DFT results

Crystal & Space group & Case & Theory & Remark & Defect formation energy [eV] \\
\hline
MgLaSn & P63/mmc & neutral Sn-on-Mg antisite, 36-atom cell, from the pure elements & PET-MAD-S 1.6 (machine-learned potential) & - & -0.09 \\
Cd$_{2}$HgZn$_{5}$S$_{8}$ & P1 & Vac$_\text{Zn}$ (q = 0) (site 1 of 5), 32-atom cell, from the pure elements & PET-MAD-S 1.6 (machine-learned potential) & - & 4.44 \\
Rh$_{3}$Pt$_{13}$ & Amm2 & Vac$_\text{Pt}$ (q = 0) (site 2 of 7), 32-atom cell, Rh-rich & r2SCAN-L & doubtful: it includes the strain energy of another functional's geometry & 0.60 \\
TiSiO$_{4}$ & F-43m & Si$_\text{Ti}$ (q = 0), 24-atom cell, from the pure elements & r2SCAN+rVV10 & doubtful: it includes the strain energy of another functional's geometry & 1.11 \\
TaRhCoZn & I-4m2 & Vac$_\text{Ta}$ (q = 0), 32-atom cell, from the pure elements & MACE-MPA-0 (machine-learned potential) & - & 2.85 \\
Ba$_{3}$Rh$_{2}$BiO$_{9}$ & P-3m1 & C$_\text{i}$ (q = 0), 30-atom cell, from the pure elements & PBEsol & - & -0.75 \\
Ca$_{2}$Cu$_{4}$ZnGe$_{3}$ & P-4m2 & Zn$_\text{Ca}$ (q = 0), 30-atom cell, from the pure elements & LDA & doubtful: it includes the strain energy of another functional's geometry & 3.22 \\
Mg$_{5}$CuZn$_{4}$ & P4/mmm & Vac$_\text{Mg}$ (q = 0) (site 3 of 3), 40-atom cell, from the pure elements & r2SCAN & - & 0.88 \\
MgZnCo$_{4}$S$_{8}$ & F-43m & Vac$_\text{S}$ (q = 0) (next to 3 Co and 1 Mg), 28-atom cell, from the pure elements & LDA & doubtful: it includes the strain energy of another functional's geometry & 2.77 \\
Fe7GaN2 & Fm-3m & neutral N vacancy, 40-atom cell, from the pure elements & r2SCAN+rVV10 & - & 0.84 \\
Ag$_{3}$TiF$_{7}$ & R3m & F$_\text{i}$ (q = 0), 33-atom cell, from the pure elements & r2SCAN & - & -1.04 \\
Sr2CaSnTe4 & P2/m & neutral Sr vacancy (site 2 of 2), 32-atom cell, from the pure elements & MACE-MPA-0 (machine-learned potential) & - & 3.92 \\
Sc$_{2}$IrCrO$_{8}$ & Cmmm & Vac$_\text{O}$ (q = 0) (next to 1 Ir and 2 Sc), 24-atom cell, from the pure elements & PBEsol & doubtful: the cell isn't fully relaxed & 3.37 \\
ordered CdS$_{0.125}$Se$_{0.125}$Te$_{0.75}$ & Cm & neutral cadmium on the tellurium site (site 6 of 6), 32-atom cell, from the pure elements & PET-OMat-S (machine-learned potential) & - & 2.64 \\
B$_{5}$PAs$_{2}$Sb$_{2}$ & Imm2 & O$_\text{i}$ (q = 0), 50-atom cell, from the pure elements & LDA & doubtful: it includes the strain energy of another functional's geometry & -2.33 \\
BaGa2O4 & Ama2 & neutral Ga vacancy, 42-atom cell, from the pure elements & HSE06 & - & 8.58 \\
BaIn2Te4 & I422 & neutral Te-on-In antisite, 28-atom cell, from the pure elements & TM & doubtful: it includes the strain energy of another functional's geometry & 2.34 \\
CoPSe & P2$_{1}$3 & Co$_\text{P}$ (q = 0), 48-atom cell, from the pure elements & HSE06 & doubtful: it includes the strain energy of another functional's geometry & 3.48 \\
V$_{4}$MoCr$_{3}$ & Pmmm & Cr$_\text{Mo}$ (q = 0), 32-atom cell, from the pure elements & r2SCAN & - & 0.28 \\
Cd$_{6}$S$_{5}$Se & P2/m & H$_\text{i}$ (q = 0), 48-atom cell, from the pure elements & PBEsol & - & 0.37 \\
ordered CdS$_{0.25}$Se$_{0.75}$ & P3m1 & Vac$_\text{S}$ (q = 0) (site 1 of 2), 48-atom cell, from the pure elements & LDA & doubtful: it includes the strain energy of another functional's geometry & 3.30 \\
RbNiC$_{2}$N$_{2}$Cl & I4/mmm & C$_\text{Cl}$ (q = 0), 28-atom cell, from the pure elements & OFR2 & doubtful: it includes the strain energy of another functional's geometry & 7.33 \\
L21 ZrRu$_{2}$Sn & - & Vac$_\text{Sn}$ (q = 0), 32-atom cell, from the pure elements & HSE06 & doubtful: it includes the strain energy of another functional's geometry & 6.73 \\
ZrTiSi2Se2 & P4mm & neutral Ti vacancy, 48-atom cell, from the pure elements & LDA & doubtful: it includes the strain energy of another functional's geometry & 4.04 \\
Sc$_{6}$As$_{5}$Te & C2/m & Te$_\text{As}$ (q = 0) (site 1 of 3), 36-atom cell, from the pure elements & HSE06 & doubtful: it includes the strain energy of another functional's geometry & 0.63 \\
Mg$_{2}$Cr$_{3}$GaS$_{8}$ & R-3m & Cr$_\text{Mg}$ (q = 0), 28-atom cell, from the pure elements & SevenNet-0 (machine-learned potential) & not the ground state & 1.88 \\
HfTiFeIr & F-43m & Vac$_\text{Hf}$ (q = 0), 32-atom cell, from the pure elements & SevenNet-0 (machine-learned potential) & - & 2.69 \\
ordered Ta$_{0.2}$Nb$_{0.8}$W & P4/mmm & Nb$_\text{W}$ (q = 0) (site 2 of 3), 40-atom cell, from the pure elements & BEEF-vdW & doubtful: it includes the strain energy of another functional's geometry & 0.21 \\
Ca$_{2}$NiSn$_{2}$ & C2/m & Ni$_\text{Sn}$ (q = 0) (9-fold site), 30-atom cell, from the pure elements & PBEsol & - & 1.78 \\
Mo$_{3}$Ir$_{2}$Cu$_{3}$ & R32 & Vac$_\text{Cu}$ (q = 0), 32-atom cell, from the pure elements & r2SCAN & - & 0.82 \\
KInP & C2/m & Li$_\text{i}$ (q = 0), 36-atom cell, from the pure elements & optB86b-vdW & doubtful: it includes the strain energy of another functional's geometry & 0.59 \\
YPt$_{2}$Ge & P6$_{3}$/mmc & Ge$_\text{Y}$ (q = 0), 32-atom cell, from the pure elements & PET-OMAD-S (machine-learned potential) & - & 2.98 \\